DFT results

(111) Sc3TiNi4 surface (P4/mmm, no. 123), non-spin-polarized | DFT (r2SCAN) | surface energy 1.6 J/m²